Computed values

According to HSE06 on r2SCAN geometries, a Zn atom (neighbours O at 1.93, 1.99 and 2.00 Å; H at 1.66 Å; nearest metal Zn at 2.58 Å; 1.66 Å from the defect) at an O vacancy holding one H (charge -1; as H on metal; the missing O was bonded to 1 In, 1 Ga and 1 Zn; nearest metals In at 1.7 Å, Ga at 1.8 Å, Zn at 2.1 Å, Zn at 2.8 Å and Ga at 3.1 Å) in amorphous InGaZnO4 (cooled at 3 K/ps) (remark: such values missed their lab check; a learned potential made the glass; metals trap two of the electrons, and in HSE06 such forms are almost never as stable as charge +1) has a ⁶⁷Zn NMR quadrupolar coupling parameter C_Q of 15.0 MHz and an electric field gradient asymmetry parameter of 0.52.

At the HSE06 ΔSCF level, an In atom (bonded to 4 O at 2.05 to 2.18 Å and 1 N at 2.19 Å; bonded to the added N; 1.0 Å into the amorphous InGaZnO4 from the interface) at an O vacancy with added N (charge +2; spin moment 1 μB; 2.6 Å into the amorphous InGaZnO4 from the interface) in a stack of a-Al₂O₃/a-InGaZnO₄ stack (remark: atoms' shifts narrowly missed their lab check; one small model of the interface; the mean of any spin-split line; includes a wider rearrangement of the stack; atoms move off their sites) shows an In 3d CLS vs. the same atom with the defect absent of -0.10 eV.